Calculated properties

| Crystal | Symmetry | Case | Functional | Remark | Result |
|---|---|---|---|---|---|
| Ti2SiGe | P-6m2 | (010) surface, 7.0 Å film | DFT (r2SCAN) | - | density of states within about 0.2 eV of the Fermi level 0.931 states/eV per atom |
| Ag2CoSn | P4/nmm | (100) slab, 6.1 Å slab | DFT (PBE) | - | density of states within about 0.2 eV of the Fermi level 0.878 states/eV per atom |
| RuCoNiSi6 | Imm2 | (100) surface, 3.8 Å film | DFT (r2SCAN) | - | density of states within about 0.2 eV of the Fermi level 0.461 states/eV per atom |
| Ti4CN | C2/m | (100) surface, 8.9 Å film | DFT-LDA | - | density of states within about 0.2 eV of the Fermi level 0.881 states/eV per atom |
| D019 Ti3In | P63/mmc | - | DFT (PBE) | doubtful | density of states within about 0.2 eV of the Fermi level 0.853 states/eV per atom |
| Fe3Pt | - | (111) film, approximately 9 Å thick | DFT (PBE) | - | density of states within about 0.2 eV of the Fermi level 1.213 states/eV per atom; spin polarisation near the Fermi level -76.88 %; largest spin moment on one atom 2.854 μB |
| rhombohedral elemental bismuth | R-3m | (11-20) slab, 11.4 Å slab | r2SCAN+rVV10 | doubtful | density of states within about 0.2 eV of the Fermi level 0.086 states/eV per atom |
| ε-Au3In | - | - | DFT (PBE) | - | density of states within about 0.2 eV of the Fermi level 0.296 states/eV per atom |
| Ti2CO | R-3m | (11-20) surface, 9.0 Å film | DFT-LDA | - | density of states within about 0.2 eV of the Fermi level 0.339 states/eV per atom |
| TiSnSe4 | C2/m | sheet, 1 ML | DFT-LDA | - | density of states within about 0.2 eV of the Fermi level 0.217 states/eV per atom |
| BaFe2PAs | I4mm | - | DFT-LDA | - | density of states within about 0.2 eV of the Fermi level 0.575 states/eV per atom |
| CdGeSe3 | R3m | sheet, 1 ML | optB86b-vdW | - | density of states within about 0.2 eV of the Fermi level 0.533 states/eV per atom |